Simulation summary

According to r2SCAN meta-GGA, interstitial N at the C core of the basal 30° Shockley partial in SiC (space group P63mc) (4H polytype, Burgers vector 1/3⟨1-100⟩, line along ⟨11-20⟩, glide plane (0001), core structure: glide set, with its core atoms paired along the line, one defect per 12.3 Å of line) has a shortest interatomic distance to N at the core in charge state +1 of 1.80 Å, a Löwdin atomic charge of N at the dislocation core (defect charge state +1) of -0.90 e, a distance r from the core center, most stable site, charge state +1 of 2.7 Å and a Voronoi excess volume, before segregation, of its most favourable core site at charge +1 of 2.2 %.
According to r2SCAN meta-GGA, Lomer edge dislocation with an N interstitial in cubic Ge (space group Fd-3m) (Burgers vector 1/2⟨110⟩, line along ⟨110⟩, glide plane (001), core structure: 5/7 ring, one defect per 16.1 Å of line) (remark: the crystal between the cell's cores is strongly sheared) has a shortest interatomic distance to N at the core in charge state +1 of 1.84 Å, a Löwdin atomic charge of N at the dislocation core (defect charge state +1) of -0.82 e, a distance r from the core center, most stable site, charge state +1 of 6.7 Å and a Voronoi excess volume, before segregation, of its most favourable core site at charge +1 of -1.4 %.